{"formula": "B-doped wurtzite Al0.67Sc0.33N with B on 8.33% of cation sites", "case": "(0001) film, biaxial strain ε = +2%, one quasi-random cation arrangement in an Al28Sc16B4N48 cell", "xc": "DFT-PBEsol", "remark": "not checked against measurements", "static permittivity perpendicular to c (at fixed strain)": 11.01, "static permittivity along c (at fixed strain)": 19.94}
{"formula": "HF2⁻ attack on a Si(OH)F2-OSi(OH)3 cluster representing SiO2 with Si–O bond rupture in aqueous medium", "case": "3 additional explicit waters, etchant concentration 1 mol/L, associative mechanism, alternative to the lowest-energy path located", "xc": "LC-ωPBE-D3(BJ)/SMD//B3LYP-D4", "remark": "this method missed its lab check", "Gibbs energy barrier at 25 °C (largest rise from the reactants or any minimum reached first) [kJ/mol]": 49.4}
{"formula": "bare Si(100), with buckled dimers (p(2×2))", "case": "one impact of a neutral 35 eV Ar atom, incident along the normal, on a line that passes 1.79 Å from Si at the top and 0.84 Å from Si 1.4 Å below the top, slab at 0 K, depths below the host's highest atom, negative above it", "xc": "r2SCAN molecular dynamics", "remark": "one trajectory, not a mean", "gain in potential energy (at 31.9 fs) [eV]": 11.69, "gain in potential energy (at 33.2 fs) [eV]": 11.65, "gain in potential energy (at 81.6 fs) [eV]": 18.26, "gain in potential energy (at 210.7 fs) [eV]": 21.27, "gain in potential energy (at 303.7 fs) [eV]": 18.96, "gain in potential energy (at 387.7 fs) [eV]": 17.96}
{"formula": "monoclinic iridium silicide (Ir4Si5)", "sg": "No. 11", "case": "r2SCAN-relaxed structure, b < a < c", "xc": "HSE06 + Boltzmann transport with a constant relaxation time", "remark": "the same calculation in r2SCAN missed its lab check on Hall coefficients for a constant mean free path; so anisotropic that a polycrystal's value can lie far from the mean", "ordinary weak-field Hall coefficient at 295 K (negative if electron-like) (averaged over directions) [×10⁻¹⁰ m³/C]": -5.28}